First-principles data

Q: What does HISS give for Cl on O's site in amorphous In-Ga oxide (In:Ga = 1:5) (at an O site originally bonded to Ga at 1.83 Å, Ga at 1.95 Å, Ga at 1.95 Å, Fermi level at the conduction band minimum, against ½Cl2 and ½O2) (remark: a learned potential made the glass; not checked against measurements; one site in one model)?
A: The charged-state formation energy (q = +1) is 2.50 eV and the charged-state formation energy (q = -1) is 2.86 eV.

Task: estimate the rev-vdW-DF2 result for the CH₃C(O)CC(CH₃)O adsorbate on Ir(211) (remark: this method missed its lab check).
Answer: formation energy E_f with respect to gaseous CH₄, H₂O and H₂ 3.57 eV

Task: estimate the optB88-vdW//rev-vdW-DF2 result for the CH₃CNCH₃ adsorbate on Cu(111) (remark: the same calculation in rev-vdW-DF2 missed its lab check).
Answer: formation energy E_f with respect to gaseous CH₄, NH₃ and H₂ 3.20 eV

Q: What does RPBE//rev-vdW-DF2 give for the CN adsorbate on Ru(0001) (remark: the same calculation in rev-vdW-DF2 missed its lab check)?
A: The formation energy E_f with respect to gaseous CH₄, NH₃ and H₂ is 2.30 eV.

Q: What does HSE06 hybrid DFT give for interstitial O in a non-crystalline In-Ga-Zn mixed oxide (In:Ga:Zn = 5:1:3 by moles of metal) (at a site where it rests at charge 0 as a peroxide ion, with O bonded to Ga at 2.03 Å, Zn at 2.14 Å, In at 2.37 Å, and O bonded to Zn at 2.13 Å, Zn at 2.21 Å, In at 2.31 Å, Fermi level at the conduction band minimum, against ½O2) (remark: a learned potential made the glass; not checked against measurements, and a related check on crystals missed; one site in one model)?
A: The charged-state formation energy (q = 0) is 0.65 eV and the charged-state formation energy (q = -2) is -0.62 eV.

Task: estimate the RPBE//rev-vdW-DF2 result for adsorbed cyclo-CH₂CH₂CH₂CH₂CH₂CH on the (321) surface of molybdenum (remark: the same calculation in rev-vdW-DF2 missed its lab check).
Answer: ΔE_f [CH₄(g)/H₂(g) reference] 4.94 eV

Q: What does rev-vdW-DF2 give for adsorbed cyclo-C(CHC)CCCHCH on the (211) surface of rhodium (remark: this method missed its lab check)?
A: The ΔE_f [CH₄(g)/H₂(g) reference] is 7.23 eV.

Q: What does HSE06 (relaxed in HSE06) give for interstitial F in amorphous In-Ga-Zn oxide (In:Ga:Zn = 5:1:6) (at a site where it rests at charge -1 as a fluoride ion, with F bonded to Zn at 2.07 Å, Zn at 2.11 Å, In at 2.20 Å, Fermi level at the conduction band minimum, against ½F2) (remark: a learned potential made the glass; not checked against measurements; one site in one model)?
A: The charged-state formation energy (q = -1) is -3.18 eV.

Task: estimate the RPBE//rev-vdW-DF2 result for the CHCHO adsorbate on Ni(111) (remark: the same calculation in rev-vdW-DF2 missed its lab check).
Answer: formation energy E_f with respect to gaseous CH₄, H₂O and H₂ 3.42 eV

Task: estimate the HISS result for a single N-for-O substitution in a low-density model of amorphous InGaZnO₄ at 5.53 g/cm³ (parent site O, CN = 4: Ga 1.87 Å, In 2.11 Å, In 2.24 Å, In 2.42 Å, Fermi level: CBM, references: ½N₂, ½O₂) (remark: a learned potential made the glass; not checked against measurements, and a related check on crystals missed; one site in one model).
Answer: charged-state formation energy (q = -1) 3.64 eV

Task: estimate the rev-vdW-DF2 result for Ta(CH3O)4 adsorbed on the N-terminated (10-11) surface of ε-TaN (remark: this method missed its lab check).
Answer: ΔE_form (ref. Ta(s), CH₄(g), H₂O(g), H₂(g)) -2.77 eV

Q: What does HISS give for one added water molecule (whole or as two hydroxyls) in amorphous In-Ga-Zn oxide (In:Ga:Zn = 3:2:1) (at a site beside a void where it rests at charge 0 as two hydroxyls, with O bonded to Ga at 1.92 Å, In at 2.19 Å, In at 2.40 Å, and O bonded to In at 2.07 Å, In at 2.13 Å, Fermi level at the conduction band minimum, against water vapour) (remark: a learned potential made the glass; not checked against measurements, and a related check on crystals missed; without dispersion; one site in one model)?
A: The charged-state formation energy (q = 0) is -1.30 eV.

Q: What does HSE06 hybrid DFT give for one F atom replacing one O atom in a-In₂O₃ (mean over 4 sites with 3 In around the defect's anion, Fermi level at the conduction band minimum, against ½F2 and ½O2) (remark: a learned potential made the glass; not checked against measurements; the sites that gave a value needn't be typical; some sites trap no further electrons; some of its traps are shallow in r2SCAN, and may ionise in a larger cell)?
A: The charged-state formation energy (q = -1) is 1.10 eV.

Q: What does optB88-vdW//rev-vdW-DF2 give for cyclo[CCH₂CCHCHCHCHCH] on Si-terminated PtSi(011) (axes b < a < c) (remark: the same calculation in rev-vdW-DF2 missed its lab check)?
A: The ΔE_f [CH₄(g)/H₂(g) reference] is 8.80 eV.

Task: estimate the optB88-vdW//rev-vdW-DF2 result for CH₃CCHCCH₃ on Al/Ir-terminated IrAl(110) (remark: the same calculation in rev-vdW-DF2 missed its lab check).
Answer: ΔE_f [CH₄(g)/H₂(g) reference] 3.85 eV

Q: What does optB88-vdW//rev-vdW-DF2 give for atomic H adsorbed on Al/Sc-terminated Al3Sc(111) precovered with 13.8 Al per nm² (periodic surface cell of 1.16 square nanometres) (remark: the same calculation in rev-vdW-DF2 missed its lab check on clean surfaces)?
A: The energy of formation from H₂(g) is 0.06 eV and the adsorption energy difference from the bare surface (positive if weaker) is 0.49 eV.

Q: What does r²SCAN+rVV10//rev-vdW-DF2 give for Ti(CH3)Cl2 adsorbed on Si/Ti-terminated C54-TiSi2(131) (axes a < b < c) (remark: the same calculation in rev-vdW-DF2 missed its lab check)?
A: The ΔE_form (ref. Ti(s), CH₄(g), HCl(g), H₂(g)) is -5.32 eV.

Q: What does rev-vdW-DF2 give for Ti(CH₃)Cl on N/Ti-terminated TiN(100) (remark: this method missed its lab check)?
A: The ΔE_form (ref. Ti(s), CH₄(g), HCl(g), H₂(g)) is -1.43 eV.

Q: What does HISS give for interstitial H near the interface of h-BN on monolayer MoS2 (3.6 Å into the h-BN from interface 2, bonded to 1 N at charge +1, bonded to 2 B at charge -1, Fermi level at the VBM of monolayer MoS2, against H2 molecules) (remark: one site in one model; not converged with the cell's size; not checked against measurements)?
A: The ΔH_f (q = 0) is 2.87 eV and the ΔH_f (q = -1) is 4.99 eV.

Task: estimate the r2SCAN meta-GGA result for V_Si near the HfO₂/Si(001) interface (0.3 Å into the Si from interface 1, the upper (001) face of Si against HfO2, at a site bonded to 2 O + 2 Si, Fermi level at the VBM of Si, against Si) (remark: one site in one model; includes a wider rearrangement of the stack; not converged with the cell's size; not checked against measurements).
Answer: ΔH_f (q = -1) 3.83 eV and ΔH_f (q = -2) 4.42 eV

Q: What does optB88-vdW//rev-vdW-DF2 give for adsorbed MoO(OH)Cl₂ on β-phase Mo₂N(001) with a mixed Mo–N termination (remark: the same calculation in rev-vdW-DF2 missed its lab check)?
A: The ΔE_form (ref. Mo(s), HCl(g), H₂O(g), H₂(g)) is -6.13 eV.

Q: What does DD-PBE0 give for interstitial Cl in amorphous In-Ga-Zn oxide (In:Ga:Zn = 4:1:1) (at a site where it rests at charge -1 as a chloride ion, with Cl bonded to In at 2.61 Å, In at 2.65 Å, In at 2.91 Å, In at 2.92 Å, Fermi level at the conduction band minimum, against ½Cl2) (remark: a learned potential made the glass; not checked against measurements; one site in one model; includes a lasting rearrangement of the glass)?
A: The charged-state formation energy (q = -1) is -0.44 eV.

Task: estimate the r2SCAN meta-GGA result for F_O in amorphous In-Ga-Zn-O (In:Ga:Zn = 2:1:2) (on a fourfold O site with Zn (1.93, 1.93 Å) and In (2.16, 2.22 Å) neighbors in the pristine host, Fermi energy at the conduction band edge, with respect to ½F₂ and ½O₂) (remark: a learned potential made the glass; not checked against measurements; one site in one model; in a larger cell the conduction band may take its electrons; includes a lasting rearrangement of the glass).
Answer: charged-state formation energy (q = -1) 1.24 eV

Task: estimate the RPBE//rev-vdW-DF2 result for MoBr adsorbed on Si-terminated tetragonal MoSi2(112) precovered with 7.3 Si per nm² (1.24 nm² cell) (remark: the same calculation in rev-vdW-DF2 missed its lab check on clean surfaces; the search may have missed a lower arrangement of the layer).
Answer: formation energy (reference species: Mo(s), HBr(g), H₂(g)) -1.20 eV and adsorption energy difference from the bare surface (positive if weaker) 0.30 eV

Q: What does DD-PBE0 give for oxygen interstitial (O_i) in amorphous In-Ga oxide with In:Ga = 3:1 (at a site where it rests at charge 0 as a peroxide ion, with O bonded to In at 2.18 Å, In at 2.20 Å, In at 2.37 Å, and O bonded to Ga at 2.14 Å, In at 2.19 Å, Fermi level at the conduction band minimum, against ½O2) (remark: a learned potential made the glass; not checked against measurements, and a related check on crystals missed; one site in one model)?
A: The charged-state formation energy (q = 0) is 1.01 eV and the charged-state formation energy (q = -2) is -0.62 eV.

Q: What does RPBE//rev-vdW-DF2 give for CH₂C(CH₂)NH on Ni-terminated δ-Ni₂Si(100), axes b < a < c (remark: the same calculation in rev-vdW-DF2 missed its lab check)?
A: The formation energy E_f with respect to gaseous CH₄, NH₃ and H₂ is 4.04 eV.

Task: estimate the RPBE//rev-vdW-DF2 result for CH3N(C)CH2CN(CH)CH3 adsorbed on Co(0001) (remark: the same calculation in rev-vdW-DF2 missed its lab check).
Answer: formation energy E_f with respect to gaseous CH₄, NH₃ and H₂ 10.06 eV

Task: estimate the RPBE//rev-vdW-DF2 result for CH₃NH on Si-terminated TiSi(210) (b < c < a setting) (remark: the same calculation in rev-vdW-DF2 missed its lab check).
Answer: formation energy E_f with respect to gaseous CH₄, NH₃ and H₂ 0.90 eV

Task: estimate the r2SCAN meta-GGA result for Ga substituting for Al near the a-Al₂O₃/a-InGaZn₄O₇ interface (5.2 Å into the amorphous Al2O3 from interface 1, at a site bonded to 4 O, Fermi level at the VBM of amorphous InGaZn4O7, against α-Ga and fcc Al) (remark: one site in one model; not checked against measurements).
Answer: ΔH_f (q = 0) 2.99 eV

Task: estimate the HISS result for interstitial Cl in a non-crystalline In-Ga-Zn mixed oxide (In:Ga:Zn = 10:1:1 by moles of metal) (where at net charge -1 it sits as a chloride ion forming 2.68 Å, 2.75 Å and 2.82 Å Cl–In bonds, electron chemical potential at the CBM, referred to (1/2)Cl₂) (remark: a learned potential made the glass; not checked against measurements; one site in one model).
Answer: charged-state formation energy (q = -1) -0.88 eV

Q: What does r²SCAN+rVV10//rev-vdW-DF2 give for CHCC on Si/Ti-terminated Ti₅Si₃(0001) (remark: the same calculation in rev-vdW-DF2 missed its lab check; run without spin, with rev-vdW-DF2's change with spin added; the program warned about an electronic state)?
A: The ΔE_f [CH₄(g)/H₂(g) reference] is 3.07 eV.

Task: estimate the rev-vdW-DF2 result for AlH(CH₃) on Al/Ni-terminated NiAl(110) (remark: this method missed its lab check).
Answer: energy of formation from Al(s) and CH₄(g) -0.49 eV